Task: estimate the r²SCAN result for MgMo₅Te₈ (space group #216).
Answer: Poisson's ratio (Voigt–Reuss–Hill average) 0.369, longitudinal wave velocity of the polycrystalline aggregate 4.143 km s⁻¹, polycrystalline transverse sound velocity 1.887 km s⁻¹ and Debye characteristic temperature from elastic data 211.6 K